First-principles data

When ruthenium metal (space group Fm$\bar{3}$m) (pure shear stress on the (110) plane in the [1$\bar{1}$0] direction) is calculated with DFT-r2SCAN (remark: past the first instability in r2SCAN), the elastic strain energy per atom at a shear strain of 29.8% is 470.0 meV atom⁻¹ and the elastic strain energy per atom at a shear strain of 31.5% is 512.1 meV atom⁻¹. We ran DFT-r2SCAN on zinc(II) oxide (space group P6$_3$mc) (wurtzite phase, under negative hydrostatic pressure) and found that its strain energy at 0.8% mean linear strain is 3.3 meV atom⁻¹, its strain energy at 2% mean linear strain is 19.2 meV atom⁻¹, its strain energy at 4% mean linear strain is 70.8 meV atom⁻¹, its strain energy at 6% mean linear strain is 148.8 meV atom⁻¹, its strain energy at 8% mean linear strain is 247.9 meV atom⁻¹ and its strain energy at 10% mean linear strain is 363.7 meV atom⁻¹. When silicon dioxide (space group P4$_2$/mnm) (rutile structure, uniaxial tensile stress along [100]) is calculated with DFT-r2SCAN, the strain energy at 1% tensile strain is 0.8 meV atom⁻¹, the strain energy at 2.5% tensile strain is 5.0 meV atom⁻¹, the strain energy at 5% tensile strain is 19.5 meV atom⁻¹, the strain energy at 7.5% tensile strain is 42.4 meV atom⁻¹ and the strain energy at 10% tensile strain is 72.1 meV atom⁻¹. When Ag (space group Fm-3m) (in tension along [111], other stresses relaxed) is calculated with DFT-r2SCAN (remark: past the first instability in r2SCAN), the strain energy at 22.5% tensile strain is 198.5 meV atom⁻¹, the strain energy at 23.8% tensile strain is 213.9 meV atom⁻¹ and the strain energy at 25% tensile strain is 229.0 meV atom⁻¹.